Fe on the Y site (Fe_Y) in cubic Y₂O₃ (Ia3̄, #206) (global-minimum configuration found for each charge state) was studied in DD-r2SCAN (remark: not checked against measurements), where its acceptor ionization energy (-1/0) equals 4.22 eV, its dε(0/-1)/dP, referenced to the VBM equals 47 meV/GPa and its pressure dependence of the (0/-1) level depth below EC, d(EC − ET)/dP equals -18 meV/GPa. S on the O site (S_O) in ordered Mg₀.₅Zn₀.₅O (Pmc2₁, #26) (ordered alloy, substitution at a 2a site surrounded by 2 magnesium and 2 zinc atoms, on average 1.98 Å away) was studied in r2SCAN with HSE06 band edges (remark: the host's gap may be too narrow), where its (+1/+2) defect level above the top of the valence band equals 0.41 eV, its (+1/+2) defect level below the bottom of the conduction band equals 3.46 eV, its (0/+1) defect level above the top of the valence band equals 0.88 eV and its donor ionization energy (0/+1) equals 2.99 eV. Within G0W0@r2SCAN + r2SCAN relaxation energies, an interstitial Au atom (Auᵢ) in ordered Hf₀.₅Zr₀.₅O₂ (P2₁, #4) (atomically ordered alloy) (remark: a lower state may be missing; spin-orbit coupling matters here, and is left out; less sure for a partly filled d or f shell; the carriers may be the host's own; the host's gap may be too narrow; not converged with the cell's size; not checked against measurements) is found to have a (+1/+3) defect level above the top of the valence band of 1.50 eV and a (-1/+1) defect level above the top of the valence band of 3.36 eV. Within r2SCAN+rVV10+SOC, an adatom of H on free-standing monolayer ZrNCl (β) (remark: depends on the cell's size; a carrier spreads over the cell; the same atoms are lower as another defect; such values missed their lab check) is found to have a (0/+1) defect level above the top of the valence band of 1.85 eV, a donor ionization energy (0/+1) of 0.34 eV, a defect level ε(+1/0) with respect to the vacuum level of -5.09 eV, an acceptor ionization energy (-1/0) of 2.58 eV, a (-1/0) defect level below the bottom of the conduction band of -0.39 eV and a defect level ε(0/-1) with respect to the vacuum level of -4.36 eV. Mo on Zn's site in Zn2SnO4 (P4122) (on the 4a site with 6 O neighbours at a mean 2.13 Å) was studied in r2SCAN with HSE06 band edges (remark: a lower state may be missing; less sure for a partly filled d or f shell; an unsure finite-size correction; the host's gap may be too narrow), where its (+3/+4) defect level above the top of the valence band equals 0.75 eV, its (+3/+4) defect level below the bottom of the conduction band equals 2.52 eV, its (+2/+3) defect level above the top of the valence band equals 1.57 eV and its (+2/+3) defect level below the bottom of the conduction band equals 1.70 eV. Within HSE06, the vacancy-Zr pair (V_O–Zr_Ga) in monoclinic Ga₂O₃ (mean bond lengths 2.00 Å to the 6 O neighbours of the Ga site and 1.87 Å to the 3 Ga neighbours of the O site, net magnetization 1 μB at charge +2 and 0 μB at charge +1, metastable configuration of charge +2) (remark: one charge is never the lowest (negative U); the pair isn't bound at some charges) is found to have a (+1/+2) defect level above the top of the valence band of 1.53 eV and a (+1/+2) defect level below the bottom of the conduction band of 2.68 eV. Al on Si's site next to interstitial F in alpha-quartz SiO2 (P3221) (net spin 1 μB at charge -1 and 0 μB at charge -2) was studied in HISS (remark: it has rearranged away from the named sites; the pair isn't bound at some charges; this method missed its lab check), where its (-2/-1) defect level above the top of the valence band equals 4.16 eV and its (-2/-1) defect level below the bottom of the conduction band equals 4.82 eV. Within DD-r2SCAN, the In-F pair (In_Hf–F_O) in monoclinic HfO₂ (O site, CN = 3 (Hf), d_avg = 2.08 Å, M = 1 μB (q = +1), 0 μB (q = 0)) (remark: the host itself traps this carrier about as well) is found to have a (0/+1) defect level above the top of the valence band of 0.84 eV and a donor ionization energy (0/+1) of 5.75 eV. Within HISS, Mg on Si's site next to interstitial F in 4H-SiC (P63mc) (on the hexagonal site of Si, net spin 0 μB at charge -1 and 1 μB at charge -2, in a metastable form at charge -1) (remark: one charge is never the lowest (negative U); this method missed its lab check) is found to have a (-2/-1) defect level above the top of the valence band of 2.49 eV and a (-2/-1) defect level below the bottom of the conduction band of 1.19 eV. An interstitial Co atom (Coᵢ) in ordered PbZr₀.₅Ti₀.₅O₃ (R3m, #160) was studied in HSE06 (remark: a lower state may be missing; less sure for a partly filled d or f shell; a charge may not be stable; the host's gap is unsure; this method missed its lab check), where its (0/+1) defect level above the top of the valence band equals 3.27 eV and its donor ionization energy (0/+1) equals 0.64 eV. Co on the Mo site (Co_Mo) in 2H-MoSe₂ (P6₃/mmc, #194) was studied in HSE06 (remark: less sure for a partly filled d or f shell; this method missed its lab check), where its acceptor ionization energy (-1/0) equals 0.55 eV, its (-1/0) defect level below the bottom of the conduction band equals 0.86 eV, its (-2/-1) defect level above the top of the valence band equals 0.95 eV and its (-2/-1) defect level below the bottom of the conduction band equals 0.46 eV. Within G0W0@r2SCAN + r2SCAN+rVV10 relaxation energies, Rh on the Ge site (Rh_Ge) in ordered GeSe₀.₂₅S₀.₇₅ (P1̄, #2) (ordered alloy, Wyckoff 2i, site coordination 2 S + 1 Se, d_avg = 2.48 Å) (remark: less sure for a partly filled d or f shell; a charge may not be stable; not converged with the cell's size; not checked against measurements) is found to have a (-3/-2) defect level above the top of the valence band of 1.35 eV. Interstitial Pt in ScAl7N8 (Cm) (an ordered alloy) was studied in r2SCAN with HSE06 band edges (remark: a lower state may be missing; not converged with the cell's size; spin-orbit coupling matters here, and is left out; less sure for a partly filled d or f shell; the host's gap may be too narrow), where its (0/+1) defect level above the top of the valence band equals 1.53 eV, its donor ionization energy (0/+1) equals 3.81 eV, its (-2/0) defect level above the top of the valence band equals 5.04 eV and its (-2/0) defect level below the bottom of the conduction band equals 0.31 eV. Within HISS, Au on the Zn site (Au_Zn) in ZnO (net magnetization 0 μB (q = +1), 1 μB (q = 0)) (remark: this method missed its lab check) is found to have a (0/+1) defect level above the top of the valence band of 1.48 eV and a donor ionization energy (0/+1) of 1.98 eV. Within HSEsol, the Y-La pair (Y_Zr–La_Zr) in zircon-type ZrSiO₄ (global-minimum configuration found for each charge state) (remark: not checked against measurements) is found to have a (0/+1) defect level above the top of the valence band of 0.22 eV, a dε(+1/0)/dP, referenced to the VBM of -3 meV/GPa and a pressure dependence of the (+1/0) level depth below EC, d(EC − ET)/dP of 29 meV/GPa. B on the Te site (B_Te) in ordered Mg₀.₇₅Cd₀.₂₅Te (P4̄3m, #215) (atomically ordered alloy) was studied in G0W0@r2SCAN + r2SCAN+rVV10 relaxation energies (remark: spin-orbit coupling matters here, and is left out; a charge may not be stable; an unsure finite-size correction; the host's gap may be too narrow; not converged with the cell's size; not checked against measurements), where its (+3/+4) defect level above the top of the valence band equals -0.07 eV. Within HSE06 on r2SCAN geometries, an extra Mo atom in amorphous Al3O3N (mean over cells' lowest sites) (remark: not checked against measurements; a learned potential made the glass) is found to have a (+3/+4) defect level above the top of the valence band of 1.62 eV, a (+2/+3) defect level above the top of the valence band of 1.62 eV, a (+1/+2) defect level above the top of the valence band of 2.83 eV and a (0/+1) defect level above the top of the valence band of 3.42 eV. Ga on Al's site next to La on Al's site in α-Al2O3 (R-3c) (in its lowest form at each charge) was studied in r2SCAN (remark: its two charges lie on unlike sites or axes; not checked against measurements), where its (0/+1) defect level above the top of the valence band equals 0.31 eV, its dε(+1/0)/dP, referenced to the VBM equals 1 meV/GPa and its pressure dependence of the (+1/0) level depth below EC, d(EC − ET)/dP equals 48 meV/GPa. An interstitial As atom (Asᵢ) in ordered Ga₀.₇₅Al₀.₂₅P (P4̄3m, #215) (atomically ordered alloy) was studied in HSE06 (remark: a lower state may be missing; the guest may have taken a host atom's site; this method missed its lab check), where its (-1/+1) defect level above the top of the valence band equals 1.35 eV and its (-1/+1) defect level below the bottom of the conduction band equals 0.94 eV. Within DD-RSH-CAM, an interstitial Fe atom (Feᵢ) in MgAl₂O₄ spinel (Fd3̄m, #227) (remark: a lower state may be missing; less sure for a partly filled d or f shell; a charge may not be stable; the host's gap may be too wide; this method missed its lab check) is found to have a (-2/-1) defect level above the top of the valence band of 9.02 eV and a (-2/-1) defect level below the bottom of the conduction band of 0.21 eV. Within HSE06, interstitial As in rhombohedral Bi2Se3 (R-3m) (remark: a lower state may be missing; spin-orbit coupling matters here, and is left out; a charge may not be stable; the guest may have taken a host atom's site; this method missed its lab check) is found to have a (-1/+1) defect level above the top of the valence band of 0.79 eV and a (-1/+1) defect level below the bottom of the conduction band of 0.05 eV. Within HSE06, Ca on Zr's site next to a vacancy of O in monoclinic ZrO2 (P21/c) (in its lowest form at each charge) (remark: its two charges lie on unlike sites or axes; not checked against measurements) is found to have an acceptor ionization energy (-1/0) of 4.25 eV, a dε(0/-1)/dP, referenced to the VBM of 1 meV/GPa and a pressure dependence of the (0/-1) level depth below EC, d(EC − ET)/dP of -4 meV/GPa. Within dielectric-dependent range-separated hybrid r2SCAN, substitutional Ga on the Sn site in a freestanding puckered SnSe monolayer (remark: one charge is never the lowest in HSE06 (negative U); such values missed their lab check) is found to have a (0/+1) defect level above the top of the valence band of 1.09 eV, a donor ionization energy (0/+1) of 1.10 eV, a defect level ε(+1/0) with respect to the vacuum level of -4.00 eV, an acceptor ionization energy (-1/0) of 1.02 eV, a (-1/0) defect level below the bottom of the conduction band of 1.17 eV and a defect level ε(0/-1) with respect to the vacuum level of -4.06 eV. Within HISS, Co on the La site (Co_La) in A-La₂O₃ (net magnetization 5 μB (q = +3), 6 μB (q = +2)) (remark: the same atoms are lower as another defect; may be a broken-symmetry spin state; the spin is unsure; the host itself traps this carrier about as well; this method missed its lab check) is found to have a (+2/+3) defect level above the top of the valence band of 1.04 eV and a (+2/+3) defect level below the bottom of the conduction band of 4.85 eV.